DFT results

r²SCAN predicts that Li3PS4 in R3m has an electronic part of the relative permittivity at the r²SCAN level of 4.43.
r²SCAN gives tetragonal LiBeAs in P4/nmm an electronic part of the relative permittivity at the r²SCAN level of 8.10.
r²SCAN predicts that tetragonal thorium nitride bromide in P4/nmm has an electronic part of the relative permittivity at the r²SCAN level of 5.71.
r²SCAN predicts that tetragonal CuZn2GaS4 in I-4 has an electronic part of the relative permittivity at the r²SCAN level of 6.26.
r²SCAN gives 2H-LiNbSe2 in P63/mmc an electronic part of the relative permittivity at the r²SCAN level of 12.73.
r²SCAN predicts that monoclinic SbS2 in C2/m has an electronic part of the relative permittivity at the r²SCAN level of 8.30.
r²SCAN predicts that tetragonal Sr2SnGeO6 in I4/m has an electronic part of the relative permittivity at the r²SCAN level of 4.09.
r²SCAN predicts that monoclinic Sr3CdZn5O9 in Cc has an electronic part of the relative permittivity at the r²SCAN level of 3.90.
r²SCAN predicts that LaPS4 in Pnnm has an electronic part of the relative permittivity at the r²SCAN level of 5.32.
r²SCAN predicts that orthorhombic Zn2SeIBr in Imm2 has an electronic part of the relative permittivity at the r²SCAN level of 4.66.
r²SCAN gives rhombohedral RbHTe in R3m an electronic part of the relative permittivity at the r²SCAN level of 3.27.
r²SCAN predicts that monoclinic SbAsO4 in P21/m has an electronic part of the relative permittivity at the r²SCAN level of 3.76.
r²SCAN predicts that monoclinic LiC2O2 in C2/m has an electronic part of the relative permittivity at the r²SCAN level of 2.77.
r²SCAN predicts that monoclinic Na2Ca5I12 in C2/m has an electronic part of the relative permittivity at the r²SCAN level of 3.33.
r²SCAN predicts that AgCdScI6 in P312 has an electronic part of the relative permittivity at the r²SCAN level of 6.16.
r²SCAN gives monoclinic caesium thorate in C2/m an electronic part of the relative permittivity at the r²SCAN level of 3.60.
r²SCAN gives cubic Cs3SbO3 in P213 an electronic part of the relative permittivity at the r²SCAN level of 3.18.
r²SCAN gives triclinic GaPSeS3 in P1 an electronic part of the relative permittivity at the r²SCAN level of 5.68.
r²SCAN gives orthorhombic niobium(V) oxynitride in Pca21 an electronic part of the relative permittivity at the r²SCAN level of 9.75.
r²SCAN predicts that orthorhombic Cs2SrO2 in Ibam has an electronic part of the relative permittivity at the r²SCAN level of 3.39.
r²SCAN predicts that orthorhombic LuSI in Pmmn has an electronic part of the relative permittivity at the r²SCAN level of 4.57.
r²SCAN gives monoclinic CaBiO2Br in P21/m an electronic part of the relative permittivity at the r²SCAN level of 4.01.
r²SCAN gives cubic Li2CuAs in F-43m an electronic part of the relative permittivity at the r²SCAN level of 13.06.
r²SCAN predicts that trigonal Pb4Al2O7 in P-3m1 has an electronic part of the relative permittivity at the r²SCAN level of 4.87.